DFT results

| Formula | Space group | Case | Theory | Remark | Result |
|---|---|---|---|---|---|
| Ti2Pd2GaSb | I-42d | Nb substituting for Ti, 12.5% Nb | BEEF-vdW | - | calculated largest gap near E_F 0.524 eV; calculated occupied-unoccupied gap 0.000 eV |
| OsO2Cl2 | I4/mmm, #139 | two-dimensional crystal, 1L | HISS | - | calculated bandgap 0.00 eV |
| MnTi2O4 | I4_1/amd, #141 | point defect V(Mn)^0, calculated in a cell of 28 atoms | PBEsol+DMFT | - | largest lasting magnetic moment of any d shell in the paramagnetic regime 4.779 Bohr magnetons; maximum equal-time d-shell moment 4.803 Bohr magnetons |
| NaTl2AlF6 | Fm-3m, #225 | point defect V(Al)^0, calculated in a cell of 40 atoms | PBEsol | doubtful: the result may have an error that comes from the set-up or the analysis | maximum site-projected spin moment 0.221 Bohr magnetons |